DFT results

Calculations on MgCa3Te4O16 (C2, No. 5) with DFT (r2SCAN) yield a ΔE_f of -1.93 eV per atom.
With M06-SX, we obtain for ZrRbBr3 (P6_3/mmc, No. 194) a computed band gap of 0.00 eV.
Calculations on PdLaP (P6_3/mmc, No. 194) with DFT (r2SCAN) yield a mean atomic volume of 21.1 Å³ per atom.
With hybrid DFT (HSE06), we obtain for ordered In0.4Ga0.6P (Cm, No. 8) (-2.4% [010] uniaxial strain) a cell parameter a of 13.22 angstrom, a b-axis length of 3.879 angstrom, a lattice parameter c of 9.813 angstrom, a mass per unit volume of 4.471 g/cm³, an average nearest-neighbor distance of 2.394 angstrom and a shortest center-to-vertex distance in the P coordination polyhedron of 2.358 angstrom.
With PET-OMat-S (machine-learned potential), we obtain for ordered Sn0.4Ge0.3Si0.3 (Imm2, No. 44) (under biaxial strain of -4.5% in the (001) plane) a mean atomic volume of 26.1 Å³ per atom.
With hybrid DFT (HSE06), we obtain for PbSnO3 (R-3) an energy at which optical absorption first reaches 10 per micrometre of 4.225 eV, a R at 589 nm of 13.19 %, a 589 nm refractive index of 2.141, an Im(ñ) at 589 nm of 0.000, a 193 nm refractive index of 2.002 and an Im(ñ) at 193 nm of 1.232.
With N12, we obtain for IrBaGeO6 (P312, No. 149) (under biaxial strain of +1% in the (0001) plane) a mean atomic volume of 14.6 Å³ per atom.
Calculations on Co2Ni2IrAl5 (P2/m) with DFT (LDA) yield a DOS within ~0.2 eV of E_F of 0.614 states/eV per atom and a highest spin moment of any atom of 0.000 μ_B.